First-principles data

When Sn on Hf's site next to interstitial N in monoclinic HfO2 (space group P21/c) (charge 0, spin 1/2, about C1 symmetry, nucleus: O with 3 Hf at 2.09 to 2.18 Å, 2.59 Å from the atom with the most spin) is calculated with HSE06 hybrid DFT, the ¹⁷O A_iso is -7.96 MHz, the ¹⁷O anisotropic HFCC A_aniso (A∥ = A_iso + 2A_aniso) is -4.17 MHz, the ¹⁷O quadrupolar coupling constant C_Q is 1.61 MHz, the asymmetry parameter η is 0.21, the N↑ − N↓ in the atom's Voronoi cell is 0.023 electrons and the l = 0 projected spin population in the atom's PAW sphere is 0.001 electrons.